DD-r²SCAN gives oxygen-site sulfur neighboring the hydrogen interstitial in low quartz (SiO2) (net spin moment: 1 μB for charge 0, 0 μB for charge -1, metastable defect configuration for charge 0) (remark: one charge is never the lowest (negative U)) a ΔQ (0/-1) of 6.28 amu^½ Å and a peak atomic displacement for the 0/-1 charge-state pair of 0.61 Å.
DD-PBE0 on HSE06 geometries predicts that hafnium-site aluminum neighboring oxygen-site carbon in ordered Hf0.5Zr0.5O2 (#7) (polar orthorhombic phase, Hf and Zr in alternate (001) planes, charge 0, spin 1/2, on the O site with 2 Hf and 1 Zr at a mean 2.11 Å, about C1 symmetry, nucleus: Zr with 7 O at 2.03 to 2.78 Å and 1 C at 2.31 Å, 2.31 Å from the atom with the most spin) (remark: the isotropic part is numerically unsure by about 3 MHz; the isotropic part lacks core polarization) has a ⁹¹Zr isotropic hyperfine coupling constant of 13.0 MHz.
G0W0@ωB97X-D3(BJ)//ωB97X-D3(BJ) predicts that gaseous RuI2(CO)4 (name: tetracarbonyldiiodoruthenium) (remark: not checked against measurements) has a vertical ionization energy from occupied level 1 (counted from the HOMO, degenerate levels as one) of 8.6 eV, a vertical ionization energy from occupied level 2 (counted from the HOMO, degenerate levels as one) of 8.9 eV, a vertical ionization energy from occupied level 3 (counted from the HOMO, degenerate levels as one) of 8.9 eV, a vertical ionization energy from occupied level 4 (counted from the HOMO, degenerate levels as one) of 9.1 eV, a vertical ionization energy from occupied level 5 (counted from the HOMO, degenerate levels as one) of 10.5 eV and a vertical ionization energy from occupied level 6 (counted from the HOMO, degenerate levels as one) of 10.7 eV.
r2SCAN gives vacancy-assisted silicon migration in AlIr (#221) (occupying the Ir lattice site, associated with a missing Ir atom) (remark: not checked against measurements; the ideal crystal is unstable in this method; an upper bound; activation energies built on it missed their lab check) an E_m (3D) of 3.94 eV and a peak energy of the highest impurity–vacancy exchange step, measured from the most strongly bound impurity–vacancy pair of 0.84 eV.
HSE06 on r²SCAN+rVV10 geometries gives antipolar orthorhombic (Pbca) Hf0.75Zr0.25O2 doped with 6.25 cat.% Ge (fully relaxed, single Hf23Zr7Ge2O64 SQS) (remark: not checked against measurements) a calculated E_gap (counting any defect levels) of 5.20 eV.
r²SCAN+rVV10 gives Ca/Ge co-doped zinc-blende GaN (25% Ca and 25% Ge, as fractions of cation sites) (fully relaxed, single Ga24Ca12Ge12N48 SQS) (remark: not checked against measurements) an a-axis lattice constant of 4.658 Å.
LAK on r²SCAN geometries gives an In atom (bonded to 5 O; 3.41 Å from the defect) at interstitial H (charge -1; as a hydroxyl; nearest metals Zn at 2.2 Å, In at 2.3 Å, In at 2.6 Å, In at 2.8 Å and In at 3.4 Å) in amorphous In-Zn oxide (In:Zn = 5:1) (remark: such values missed their lab check, which had only other elements; a learned potential made the glass; it may ionize in a larger cell; metals trap two of the electrons, and in HSE06 such forms are almost never as stable as charge +1) a QCC C_Q for In-115 of -63 MHz.
ωB97M-V//ωB97X-D3(BJ) gives the protonolysis reaction Ta(CH3O)5(g) + HCl(g) → Ta(CH3O)4Cl(g) + CH3OH(g) (remark: this method missed its lab check on transition metals' reaction enthalpies) a reaction enthalpy ΔH_r (298 K) of -28.4 kJ/mol, a Δ_rG(100 °C, 1 bar) of -32.5 kJ/mol, a Δ_rG(200 °C, 1 bar) of -33.9 kJ/mol, a Δ_rG(300 °C, 1 bar) of -35.2 kJ/mol and a Δ_rG(400 °C, 1 bar) of -36.5 kJ/mol.